crystal  space group  method  bulk modulus [GPa]
orthorhombic Ru-Co-Al compound RuCoAl2  No. 65  SG4  203
tetragonal lanthanum indium germanide La2InGe2  No. 127  PBEsol  64
monoclinic Y2Sc2GeBiTe2  No. 10  r2SCAN  63
tetragonal Au-Ag compound Au3Ag2  No. 139  PET-OMat-S (machine-learned potential)  114
orthorhombic vanadium tin oxide VSnO4  No. 65  HSE06  243
tetragonal Ca-Y-Ru compound CaY5Ru4  No. 123  MACE-MPA-0 (machine-learned potential)  67
cubic titanium nitride Ti4N  No. 221  HSE06  175
tetragonal Hg2SiS4  No. 121  PBEsol  35
monoclinic Y-Au-Al compound YAu6Al  No. 12  r2SCAN  124
NbPtS3Se  Pm  r²SCAN+D3(BJ)  45
Co4Pd  R-3m  PBEsol  227
monoclinic Mo2SSeTe2  No. 12  PET-MAD-S 1.6+D3(BJ) (machine-learned potential)  39
Ba2Au4SiGeS4Se4  P2  MACE-MPA-0 (machine-learned potential)  16
La4PSeS2  I-4m2  PBEsol  84
hexagonal hafnium zirconium nitride Hf5ZrN6  No. 174  PET-OMat-S (machine-learned potential)  219
La2GaAl5  Amm2  PBEsol  68